DFT results

Be2GeSiP4 [I-4]
functional: r²SCAN+rVV10
crystallographic density D_x: 2.97 g cm⁻³
decomposition energy (negative if stable): 0 meV per atom
cohesive energy E_c: 4.25 eV atom⁻¹

Ga2SiTe [I-42d]
functional: r2SCAN
lattice contribution to the thermal conductivity at 300 K, maximized over direction (Boltzmann equation, r2SCAN functional): 12.23 W/(m·K)
r2SCAN isotope effect P = (κ_pure − κ_nat)/κ_nat on the lattice thermal conductivity at 300 K: 3.3 %

Ga5CuS8 [C2]
functional: HSE06
calculated minimum vertical gap between the valence and conduction bands: 2.09 eV

Fe11VY [Imm2]
functional: r2SCAN
average volume per atom: 13.3 A^3/atom

TiDyO3Cl [C2/m]
functional: HSE06
low-frequency dielectric constant: 18.5

BaY2S4 [Pnma], (100) surface
functional: r2SCAN
ionization potential: 4.76 eV

chalcopyrite copper aluminum sulfide
functional: r²SCAN with the gap of HSE06, with independent particles
extinction coefficient κ of the film at a wavelength of 193 nm: 1.05
film n at 193 nm: 2.32

Y3Sr2Te6 [C2/m]
functional: r²SCAN+rVV10
bulk modulus K: 42 GPa

orthorhombic strontium cerate(010)
functional: PBEsol
γ_surf: 0.86 J/m^2

Sc2CBr2(0001) [R-3m]
functional: r²SCAN+rVV10
γ_surf: 0.14 J/m^2

Nb3N2 [R-3c]
functional: Boltzmann equation in r²SCAN
relative coherence contribution to the lattice thermal conductivity at 300 K (BTE, r2SCAN): 0.18 %
r2SCAN Boltzmann-equation mean phonon linewidth relative to frequency at 300 K: 0.15 %

MnZnTeO6 [P42nm]
functional: r²SCAN+U
ΔH_f: -1.52 eV atom⁻¹